DFT results

Q: What does rev-vdW-DF2 give for SnMo3Se2Te6 [Cm]?
A: The ρ$_{calc}$ is 7.097 g/cm³, the average nearest-neighbor distance ⟨d$_{NN}$⟩ is 2.672 Å, the lattice parameter a is 28.29 Å, the b-axis length is 3.519 Å, the unit-cell edge length c is 6.398 Å and the conventional-cell β is 102.2 deg.

Q: What does DFT (PBE) give for ordered AgCl$_{0.5}$Br$_{0.5}$ [Imma]?
A: The ρ$_{calc}$ is 5.848 g/cm³, the average nearest-neighbor distance ⟨d$_{NN}$⟩ is 2.846 Å, the lattice parameter a is 8.103 Å, the b-axis length is 11.47 Å and the unit-cell edge length c is 8.090 Å.

Task: estimate the DFT (PBEsol) result for α-Al$_2$O$_3$ [R$\bar{3}$c] (pressurized to 7.5 GPa).
Answer: ρ$_{calc}$ 4.070 g/cm³, average nearest-neighbor distance ⟨d$_{NN}$⟩ 1.844 Å and d$_{min}$(Al–any atom) 1.844 Å
As measured, Al2O3 (α, R-3c) at ambient pressure has a density of 3.97 g/cm³ (theoretical density).

Q: What does DFT (PBEsol) give for zinc scandium gallium oxide (ZnScGaO$_4$) [R3m]?
A: The ρ$_{calc}$ is 5.135 g/cm³, the average nearest-neighbor distance ⟨d$_{NN}$⟩ is 1.965 Å, the lattice parameter a is 3.274 Å, the unit-cell edge length c is 25.51 Å and the mean distance between the zinc site and the 4 closest atoms is 1.981 Å.